Computed values

compound & symmetry & system & theory & remark & ²⁷Al Fermi contact coupling A$_{iso}$ [MHz] & b(²⁷Al) = (A$_{∥}$ − A$_{iso}$)/2 [MHz] \\
\hline
alpha-Al$_{2}$O$_{3}$ & R$\bar{3}$c & silver atom occupying an aluminum lattice site ($\mathrm{Ag_{Al}}$), charge 0, spin 1, about C3 symmetry, nucleus: Al with 6 O at 1.85 to 1.97 Å, 2.84 Å from the atom with the most spin, mean of 3 alike & PBEsol on HSE06 geometries & the isotropic part lacks core polarization & -4.36 & 0.43 \\
AlN & - & vacancy on the nitrogen sublattice next to a zinc atom occupying an aluminum lattice site ($\mathrm{V_{N}}$–$\mathrm{Zn_{Al}}$), charge +1, spin 1/2, about Cs symmetry, nucleus: Al with 3 N at 1.82 to 1.83 Å, 3.53 Å from the atom with the most spin & DD-PBE0 on HSE06 geometries & the isotropic part lacks core polarization & -2.36 & 5.30 \\